At the RPBE//rev-vdW-DF2 level, the decomposition of surface-bound CH3N(CH3)CH2CHN(CH2)CH2 to surface-bound CH2CHN(CH2)CH2 and N(CH3)2 on silicon-terminated NiSi2(111) (remark: not checked against measurements) shows a reaction energy at infinite separation of the adsorbed species of -0.79 eV.
At the DFT (PBEsol) level, O at the coincidence boundary between Mo (110) and TiN (001) (one solute per 0.84 nm² of interface, lattice-matched at 12:10 surface cells with a 26.2° twist, mismatch strain of -1.9% and -4.1% taken up by TiN) (remark: the same calculation in r2SCAN missed its lab check; an idealized interface, with no sites tried inside the TiN; the fracture surfaces are metastable) shows a Δ(2γ_int) per solute atom in the Rice-Wang model, solute on the Mo fracture surface (negative = embrittling) of -1.72 eV.
At the DFT (r2SCAN) level, GaN in the flat-layer P6_3/mmc-type hexagonal structure (planarity imposed), with Mg on 33.3% and Nb on 16.7% of cation sites (zero pressure, one Ga24Mg16Nb8N48 SQS) (remark: not checked against measurements) shows a ΔE relative to wurtzite of 128.2 meV per formula unit.
At the B3LYP-D4/C-PCM with no outer waters level, [Co(C2H4NO2)(H2O)4]2+ in water (octahedral, singlet, ligand bound by 1 amine N and 1 carboxyl O; ligand, in any protonation state: glycinate) shows a Co-O(carboxy) bond length of 1.858 Å, a length of the bond between Co and the amine N of the ligand of 1.916 Å, a min. Co–water bond length of 1.925 Å and a length of the longest cobalt–water bond of 1.965 Å.
At the DFT (r2SCAN) level, an O atom (bonded to 3 In and 1 Zn at 2.08 to 2.20 Å) in amorphous oxide of In and Zn in the atomic ratio 5:1 (sample 2, generated by quenching, no defect introduced) (remark: such values missed their lab check; a learned potential made the glass) shows a ¹⁷O quadrupolar coupling constant C_Q of 5.14 MHz and an electric-field-gradient (EFG) asymmetry η of 0.44.
At the PBEsol on r²SCAN geometries level, vacancy-mediated migration of copper in Ru1 Ti1 (space group Pm-3m) (Ti-site substitutional–vacancy pair, vacancy also on the Ti site) (remark: the same calculation in r2SCAN missed its lab check; may not be converged with the cell's size; an upper bound) shows an extrinsic diffusion activation energy (fixed vacancy concentration) of 3.17 eV.
According to HSE06 on r²SCAN geometries, interstitial Li in amorphous Y2Si2O7 (charge q = +1, average of all cells) (remark: not checked against measurements; a learned potential made the glass) has a barrier to diffuse 10 Å from its lowest-energy site of 1.48 eV.
At the B3LYP-D4/C-PCM level, TS2 of the aqueous Si(OH)F2-OSiH3 + H2O reaction assisted by NH3 (Si–O cleavage, cluster model of SiO2) (3 further explicit waters, etchant at 1 mol/L, associative path; at this point: Si-O breaks) shows a Si–O distance to the leaving group of 2.576 Å and an unsigned wavenumber of the imaginary mode of 110 cm-1.